Simulation summary

HfZrCu (I4mm), (100) surface, 7.9 Å film
functional: r²SCAN+SOC
density of states within about 0.2 eV of the Fermi level: 0.939 states/eV per atom

trigonal Al1 Mo1 Nb1 (P3m1)
functional: revPBE
density of states within about 0.2 eV of the Fermi level: 0.543 states/eV per atom
mean Fermi velocity: 4.067 10⁵ m/s

PtNiSi2 (P4mm), (110) surface, 4.6 Å film
functional: revPBE
density of states within about 0.2 eV of the Fermi level: 0.232 states/eV per atom

FeSi-type PtGa, (001) surface plane, 5.0 Å thick film
functional: DFT (PBEsol)
density of states within about 0.2 eV of the Fermi level: 0.452 states/eV per atom

HfTiC2 (P4/mmm), (110) surface, 11.2 Å film
functional: DFT (PBE)
density of states within about 0.2 eV of the Fermi level: 0.188 states/eV per atom

β-Sn (I41/amd), (110) surface, 10.5 Å film
functional: DFT-LDA
remark: doubtful
density of states within about 0.2 eV of the Fermi level: 0.513 states/eV per atom

BiPd (P63/mmc), (11-20) surface, 4.3 Å film
functional: DFT (PBEsol)
density of states within about 0.2 eV of the Fermi level: 0.562 states/eV per atom

Sn4As3 (R-3m), (10-11) surface, 10.6 Å film
functional: DFT (PBE)
density of states within about 0.2 eV of the Fermi level: 0.385 states/eV per atom

tetragonal Ag1 W4 (I4/mmm), (110) surface plane, 4.6 Å thick film
functional: DFT-LDA
density of states within about 0.2 eV of the Fermi level: 0.966 states/eV per atom

orthorhombic N2 Nb1 Ta1 (Imm2), (100) surface plane, 5.9 Å thick film
functional: WC
density of states within about 0.2 eV of the Fermi level: 0.556 states/eV per atom

trigonal Co1 Cu1 Ni1 (P3m1)
functional: DFT (PBEsol)
density of states within about 0.2 eV of the Fermi level: 1.059 states/eV per atom
mean Fermi velocity: 3.021 10⁵ m/s
spin polarisation near the Fermi level: -66.82 %
largest spin moment on one atom: 1.570 μB

rhombohedral C2 Ta1 Ti1 (R-3m), (11-20) surface plane, 7.7 Å thick film
functional: DFT (PBE)
density of states within about 0.2 eV of the Fermi level: 0.357 states/eV per atom

hexagonal hafnium nitride (P63/mmc), (10-10) surface plane, 5.4 Å thick film
functional: RPBE
density of states within about 0.2 eV of the Fermi level: 0.306 states/eV per atom

B2 HfRu, (110) surface plane, 11.3 Å thick film
functional: vdW-DF-cx
density of states within about 0.2 eV of the Fermi level: 0.597 states/eV per atom

tetragonal Cu2 Ge2 Th1 (I4/mmm), (100) surface plane, 6.2 Å thick film
functional: DFT (PBEsol)
remark: doubtful
density of states within about 0.2 eV of the Fermi level: 0.643 states/eV per atom

hexagonal I1 Mo1 P1 (P63mc), isolated sheet, number of layers: 3
functional: DFT-LDA
density of states within about 0.2 eV of the Fermi level: 0.398 states/eV per atom